{"formula": "niobium(V) oxybromide", "sg": "Aem2", "xc": "r²SCAN+D3(BJ)", "remark": "doubtful", "hole mass (harmonic mean over directions) [m_e]": 1.823}
{"formula": "Hg3Mg4S6Se", "sg": "R3m", "xc": "r²SCAN", "hole mass (harmonic mean over directions) [m_e]": 0.376}
{"formula": "C3H12GaN", "sg": "R3m", "case": "under an applied pressure of 4 GPa", "xc": "r²SCAN+D4", "remark": "doubtful", "hole mass (harmonic mean over directions) [m_e]": 1.385}
{"formula": "HfCs2Br5I", "sg": "I4mm", "xc": "HLE17", "remark": "doubtful", "hole mass (harmonic mean over directions) [m_e]": 1.464}
{"formula": "K2O8IBr", "sg": "I-4m2", "xc": "GGA-PBEsol", "hole mass (harmonic mean over directions) [m_e]": 3.379}
{"formula": "AlYSc2N4", "sg": "Cmm2", "xc": "HLE17", "hole mass (harmonic mean over directions) [m_e]": 0.614}
{"formula": "Cd7Se6Te", "sg": "R3m", "xc": "r²SCAN", "hole mass (harmonic mean over directions) [m_e]": 0.303}
{"formula": "Bi3NbO7", "sg": "C2221", "case": "+2.4% biaxial strain in the (010) plane", "xc": "GGA-PBEsol", "hole mass (harmonic mean over directions) [m_e]": 1.952, "energy relative to the unstrained cell [meV/atom]": 10.24, "mean in-plane stress, positive in tension [GPa]": 4.791}